Formula  Space group  Case  experimental value  Method  Remark  E_f [eV per atom]
NbTaPbO6  P-1  P-1 configuration, 67% heteroatomic pairs  -  HSE06  -  -2.55
Au8TaZr  Cmmm  -  -  MACE-MPA-0 (machine-learned potential)  -  -0.13
CrMgRbF6  P312  -  -  r2SCAN  -  -3.37
Al4CuNiRh2  Amm2  -  -  LDA  doubtful: it includes the strain energy of another functional's geometry  -0.79
Al2Pu  P6/mmm  -  Al2Pu (Fd-3m): formation enthalpy = -141.9 kJ/mol  r2SCAN  not the ground state; doubtful: it relaxed to a cell whose proportions differ from the given one's by over 8%  -0.48
Ba2Fe13O22  Cmce  -  -  r2SCAN+rVV10  -  -1.79
AuScHg  Cmcm  -  -  r2SCAN  -  -0.62
YInN2  C2/m  -  -  WC  doubtful: it includes the strain energy of another functional's geometry  -1.06
ZrSnPb2O6  P4/mmm  -  -  r2SCAN  -  -2.16
Ag2CaS2  P-3m1  -  -  PBEsol  -  -0.90
CrNbP  P-62m  -  -  r2SCAN  -  -0.70
Ni2Ir7  P-31m  -  -  HSE06  -  0.10
Ga2AsSb  Aem2  -  -  PBEsol+D3(BJ)  doubtful: it includes the strain energy of another functional's geometry  -0.15
Cd2RuZr6  P-62m  -  -  r2SCAN  -  -0.18
Ba2LuBiO6  Fm-3m  -  -  HSE06  -  -2.51
LaSc2O4  Cmcm  -  -  rVV10  doubtful: it includes the strain energy of another functional's geometry  -3.54
C3H6Te  P21/c  -  -  rVV10  -  0.01
AlMn3Ti2  Cmmm  -  -  RPA@PBEsol  doubtful: it includes the strain energy of another functional's geometry  -0.25
NiV2  I4/mcm  -  -  mBEEF  doubtful: it includes the strain energy of another functional's geometry  -0.10
Al2FeSr  P2_1/m  -  -  r2SCAN  -  -0.09
Ag7In  Fm-3m  -  -  r2SCAN+rVV10  -  -0.03
AlIrTcTa  P4_2/mmc  -  -  mBEEF  doubtful: it includes the strain energy of another functional's geometry  -0.78
ZrSi4C3Ge2  Imm2  -  -  PET-OMAD-S (machine-learned potential)  doubtful: it includes the strain energy of another functional's geometry  0.06
C5H8F4N2O  C2/c  -  -  r2SCAN+rVV10  -  -0.27
Lu2Ge2O5  P-3m1  -  -  PBEsol  doubtful: it includes the strain energy of another functional's geometry  -2.20
VW4S9Te  R3m  -  -  rev-vdW-DF2  -  -0.86
Ge2Si9C5  R3m  -  -  PBEsol  -  0.59
Rh4CuAl3  R-3m  -  -  SG4  doubtful: it includes the strain energy of another functional's geometry  -0.84
Hg4ZnSe2Te3  C2/m  -  -  OFR2  doubtful: it includes the strain energy of another functional's geometry  -0.12
Ga2ZnRh4Mg  I-4m2  -  -  SOGGA  doubtful: it includes the strain energy of another functional's geometry  -0.64
MgAl2Se2S2  C2  -  -  MACE-MPA-0+D3(BJ) (machine-learned potential)  -  -1.11
MoLu3O  R-3c  -  -  r2SCAN  -  -1.10